Task: estimate the r2SCAN on r2SCAN+rVV10 geometries result for one He atom in amorphous Ta3N5 (remark: not checked against measurements; a learned potential made the glass; in some cells counted from a lower form of the glass).
Answer: median diffusion barrier over 5 cells (highest point on the lowest-barrier path through the glass, relative to the lowest-energy site) 1.62 eV

Q: What does r2SCAN on r2SCAN+rVV10 geometries give for one Ar atom in amorphous TiSi2O6 (remark: not checked against measurements; a learned potential made the glass; in some cells counted from a lower form of the glass)?
A: The median diffusion barrier over 5 cells (highest point on the lowest-barrier path through the glass, relative to the lowest-energy site) is 1.51 eV.